{"formula": "gas-phase reaction Be(OEt)2 → BeH(OEt) + MeCHO", "xc": "ωB97M(2)//PBE0-D3(BJ)", "remark": "not checked against measurements", "ΔH(298 K) of reaction [kJ mol⁻¹]": 192.3}
{"formula": "gas-phase reaction HfCp(OiPr)3 → HfCpH(OiPr)2 + Me2CO", "xc": "ωB97M-V//PBE0-D3(BJ)", "remark": "not checked against measurements", "ΔH(298 K) of reaction [kJ mol⁻¹]": 197.9, "reaction free energy at 298 K and 1 bar [kJ mol⁻¹]": 144, "reaction free energy at 500 K and 1 bar [kJ mol⁻¹]": 106, "reaction free energy at 700 K and 1 bar [kJ mol⁻¹]": 67}